First-principles data

CuNbO3 in R-3c, -2% uniaxial strain along [11-20]; SevenNet-l3i5 (machine-learned potential); E_strained − E_unstrained 1.852 meV per atom; σ_uniaxial (tensile > 0) -2.543 GPa
Ti3Al5 in Pmmm, -1% uniaxial strain along [100]; DFT (PBEsol); electronic density of states near the Fermi level (within about 0.2 eV) 0.576 states/eV per atom; E_strained − E_unstrained 0.867 meV per atom; σ_uniaxial (tensile > 0) -1.548 GPa
orthorhombic CdMnZnS₃ in Imm2, no. 44, ε_biax = -1.5% in the (001) plane; DFT (PBEsol); highest spin magnetic moment among all atomic sites 3.869 μB; E_strained − E_unstrained 1.919 meV per atom; mean in-plane stress σ∥ (positive = tensile) -0.917 GPa
cubic Ge₇C in P4̄3m, no. 215; DFT (PBEsol); E_f 0.30 eV atom⁻¹
Al2Sc5N7 in I-4m2; MACE-MPA-0 (machine-learned potential); E_f -1.54 eV atom⁻¹
tetragonal SnZnO₂ in P4mm, no. 99; HSE06@PBE; calculated min. direct gap 2.426 eV
cubic ordered Al₀.₇₅Ga₀.₂₅Sb in P4̄3m, no. 215, under 6 GPa pressure; PBE+SOC; calculated min. direct gap 0.548 eV
wurtzite HgTe in P63mc, on the lattice of CdTe; Stillinger-Weber (force field); G_Hill 14.42 GPa; polycrystalline Young's modulus (Hill) 38.73 GPa; elastic stiffness constant C11 61.52 GPa; elastic stiffness constant C12 32.54 GPa; elastic stiffness constant C13 29.51 GPa; elastic stiffness constant C33 64.55 GPa [observed: unstrained HgTe (F-43m): shear modulus 14.6 GPa (290 K, Hill average from single-crystal stiffnesses), Young's modulus 39.4 GPa (290 K, Hill average from single-crystal stiffnesses)]
Sn3GeSSe7, sheet; PBE+D3(BJ) (remark: doubtful); electron effective mass m* 0.34 mₑ
tetragonal LaNi₂Sn₂ in I4/mmm, no. 139; DFT (PBE); bulk resistivity × MFP, c direction 10.05 10⁻¹⁶ Ω m²
SnHfO3 in Pm-3m, at 12 GPa; PET-OMAD-S (machine-learned potential); average volume per atom 12.9 Å³ per atom
rhombohedral ordered Ga₀.₇₅Al₀.₂₅N in R3̄m, no. 166; r²SCAN+D3(BJ) (remark: doubtful); harmonic average of the effective mass of holes over crystal directions 0.714 mₑ